- W$_2$SO$_9$ in Cmmm, No. 65: BLYP atomic volume 14.1 Å³/atom